crystal  symmetry  method  ΔH_f [eV atom⁻¹]
NaTiF5  P21/m  r²SCAN+rVV10  -3.49